Calculations on PSi in C2/m with r²SCAN yield a magnetization M of 0.0 Bohr magnetons per atom.